According to SevenNet-l3i5 (machine-learned potential), HfO8Ti3 in I-42m (remark: doubtful: the cell and its end members may not have kept one structure) has a formation energy referenced to the P42/nmc phases of HfO2 and TiO2 of -10.10 meV/atom.